Computed values

Compound; Functional; Remark; Result
Ir(111) on Na2O(111) (antifluorite structure); r2SCAN+rVV10 with HSE06 band edges; -; n-type SBH 2.59 eV
a-HfO2/Ti3Ca interface; r2SCAN with HSE06 band edges; "a learned potential made the glass; doubtful"; p-type SBH 4.657 eV
SrNb4O6(001) (P4/mmm) on a PdSe(001) (P42/mbc) substrate; r2SCAN+rVV10; -; "minimum atom–atom distance between film and substrate 2.16 Å; interface dipole -3.69 eV"
GaAs/In0.5Ga0.5As0.1875P0.8125 on GaAs(001); HSE06 with spin–orbit coupling; -; "conduction-band offset (In0.5Ga0.5As0.1875P0.8125 minus GaAs) 0.071 eV; valence-band offset (GaAs minus In0.5Ga0.5As0.1875P0.8125) 0.319 eV; theoretical band gap Eg of GaAs 1.304 eV; theoretical band gap Eg of In0.5Ga0.5As0.1875P0.8125 1.694 eV"